Simulation summary

At the r²SCAN with a full core hole level, an O atom (neighbours Ga at 1.85 Å (which has 4 O), In at 2.12 Å (5 O), In at 2.15 Å (5 O); 3.6 Å from the defect) at an O vacancy (charge 0; the missing O was bonded to 3 In and 1 Ga; nearest metals Ga at 1.4 Å, In at 1.9 Å, In at 2.2 Å, In at 2.6 Å and Ga at 3.4 Å) in amorphous InGaZnO4 (1 eV broadening, energy scale calibrated to ZnO's measured peak) (remark: not checked against measurements; a learned potential made the glass) shows a cross section at the 1st of 2 maxima in the O K-edge NEXAFS spectrum of 0.99 Mb and a cross section at the 2nd of 2 maxima in the O K-edge NEXAFS of 0.87 Mb.

At the r²SCAN with half a core hole level, an O atom (of a hydroxyl; neighbours Ga at 1.99 Å (which has 5 O), Ga at 2.00 Å (4 O), In at 2.44 Å (6 O); H at 0.970 Å; 0.97 Å from the defect) at interstitial H (charge +1; as a hydroxyl; nearest metals Ga at 2.5 Å, Ga at 2.6 Å, In at 2.9 Å, In at 3.3 Å and Zn at 3.5 Å) in In-Ga-Zn oxide (amorphous, 1:3:2 metal atomic ratio) (1 eV broadening, energy scale calibrated to ZnO's measured peak) (remark: not checked against measurements; a learned potential made the glass) shows a cross section at the 1st of 2 maxima in the O K-edge NEXAFS spectrum of 1.42 Mb and a cross section at the 2nd of 2 maxima in the O K-edge NEXAFS of 0.52 Mb.